Simulation summary

crystal  symmetry  functional  result
Pt6CuAgZn  Fmm2  r2SCAN  computed VBM–CBM gap 0.00 eV
trigonal CsMnBiCl<sub>6</sub>  P312, #149  AM05  total magnetic moment per atom 0.56 Bohr magnetons per atom